When Ca<sub>2</sub>ZrTiO<sub>6</sub> in P4mm, no. 99 is calculated with PBEsol, the relative energy E<sub>rel</sub> (reference: P4/mmm structure) is -66.38 meV/atom.

When PbSn in R-3m, no. 166 (R3m before relaxation) is calculated with r²SCAN+rVV10, the relative energy E<sub>rel</sub> (reference: P4/mmm structure) is -0.85 meV/atom.

When CaPbHf<sub>2</sub>O<sub>6</sub> in P4mm, no. 99 is calculated with PBEsol, the relative energy E<sub>rel</sub> (reference: P4/mmm structure) is -30.82 meV/atom.

We ran PBEsol on Pb<sub>2</sub>HfTiO<sub>6</sub> in P4/mmm, no. 123 (Pmmm prior to relaxation) and found that its relative energy E<sub>rel</sub> (reference: P4/mmm structure) is 0.00 meV/atom.

When NaBiTi<sub>2</sub>O<sub>6</sub> in C2/m, no. 12 is calculated with MACE-MPA-0 (machine-learned potential), the relative energy E<sub>rel</sub> (reference: P4/mmm structure) is -43.46 meV/atom.

When NiCu in Pm-3m is calculated with revPBE (remark: doubtful: it includes the strain energy of another functional's geometry), the relative energy E<sub>rel</sub> (reference: P4/mmm structure) is 19.17 meV/atom.

We ran rigid-ion Morse (force field) on Ba<sub>2</sub>SnTiO<sub>6</sub> in Fm-3m, no. 225 and found that its relative energy E<sub>rel</sub> (reference: P4/mmm structure) is -6.86 meV/atom.

We ran GFN1-xTB (tight binding) on wurtzite InAs and found that its relative energy E<sub>rel</sub> (reference: P4/mmm structure) is -84.05 meV/atom.

When ordered Cd<sub>0.5</sub>Hg<sub>0.5</sub>Se in P4/mmm, no. 123 (input structure: Amm2 (No. 38)) is calculated with LAK (remark: doubtful: it includes the strain energy of another functional's geometry), the relative energy E<sub>rel</sub> (reference: P4/mmm structure) is 0.01 meV/atom.

When Sr<sub>2</sub>ZrTiO<sub>6</sub> in P4mm, no. 99 is calculated with MACE-MPA-0+D3(BJ) (machine-learned potential), the relative energy E<sub>rel</sub> (reference: P4/mmm structure) is -4.39 meV/atom.

We ran SevenNet-0 (machine-learned potential) on SmLa in Pm-3m and found that its relative energy E<sub>rel</sub> (reference: P4/mmm structure) is 42.26 meV/atom.

When Pb2SnHfO6 in R3m is calculated with r²SCAN+rVV10 (remark: doubtful: it includes the strain energy of another functional's geometry), the relative energy E<sub>rel</sub> (reference: P4/mmm structure) is -30.29 meV/atom.

When TiW in R-3m is calculated with r2SCAN (remark: doubtful: it includes the strain energy of another functional's geometry), the relative energy E<sub>rel</sub> (reference: P4/mmm structure) is 151.2 meV/atom.

We ran MACE-MPA-0 (machine-learned potential) on BaSrTi<sub>2</sub>O<sub>6</sub> in Cm, no. 8 and found that its relative energy E<sub>rel</sub> (reference: P4/mmm structure) is -5.53 meV/atom.

We ran PBE on Ba<sub>2</sub>ZrTiO<sub>6</sub> in P4/mmm, no. 123 (P4mm before relaxation) (remark: doubtful: it includes the strain energy of another functional's geometry) and found that its relative energy E<sub>rel</sub> (reference: P4/mmm structure) is 0.08 meV/atom.

We ran PBEsol+D3 on KLaSn2O6 in Fm-3m and found that its relative energy E<sub>rel</sub> (reference: P4/mmm structure) is 116.0 meV/atom.